First-principles data

[r²SCAN with semicore states] InGaZnO4 with an amorphous structure, O atom (bonded to 1 In, 1 Ga and 1 Zn at 1.87 to 2.10 Å), defect-free, quenched sample 2 (remark: such values missed their lab check; a learned potential made the glass): NQCC C_Q for ¹⁷O = 3.47 MHz